Simulation summary

cubic InAs (F4̄3m), biaxial tension, εxx = εyy, σzz = 0, z ⊥ (100) by r2SCAN (remark: on a k-mesh that may miss the band edges) => computed band gap at 0% biaxial strain 0.00 eV, computed band gap at 0.8% biaxial strain 0.00 eV, computed band gap at 2% biaxial strain 0.00 eV, computed band gap at 4% biaxial strain 0.14 eV, computed band gap at 6% biaxial strain 0.13 eV, computed band gap at 8% biaxial strain 0.12 eV